Computed values

C16H13ClO2 (P21) / r2SCAN+rVV10 / hole mass along the b-axis: 1.3 m_0
Ag4Mg6Y (#187) / r²SCAN / hyperbolic bandwidth: 0.00 eV / mean interband ε″ (800–2500 nm): 37
C14H14N2NiO5S2 (#2) / r2SCAN+rVV10 / theoretical direct gap E_g^dir: 2.94 eV
ZnGdCsTe2Se (#63) / r2SCAN+rVV10 / effective mass of electrons: 0.69 m_0
AgBa2Si3 (#70) / HSE06 + spin-orbit coupling / effective mass of electrons: 0.78 m_0
Ga11NiLa (#12) / r²SCAN / interband part of Im ε(ω) at a photon energy of 0.5 eV: 157 / interband part of Im ε(ω) at a photon energy of 0.75 eV: 114 / interband part of Im ε(ω) at a photon energy of 1 eV: 81 / interband part of Im ε(ω) at a photon energy of 1.25 eV: 70 / interband part of Im ε(ω) at a photon energy of 1.5 eV: 55 / interband part of Im ε(ω) at a photon energy of 2 eV: 33
RhY2Si (#38) / r²SCAN / density of states at the Fermi level: 0.59 per eV per atom
NiSrGe (#12) / r²SCAN / (ρλ)_max (worst transport axis): 41.0 ×10⁻¹⁶ Ω m²
ZrPuBa2O6 (#225) / HSE06 / theoretical electronic band gap: 3.74 eV
Zr3Co2IrGa3 (P-62m) / r²SCAN / ⟨q_Bader⟩(Zr): 1.53 e / ⟨q_Bader⟩(Co): -1.24 e / ⟨q_Bader⟩(Ir): -1.55 e / ⟨q_Bader⟩(Ga): -0.19 e
TaYN2 (#166) / r²SCAN / density of states at the Fermi level: 0.32 per eV per atom
SrZnO2 (R-3m) / r²SCAN / formation enthalpy: -2.18 eV/atom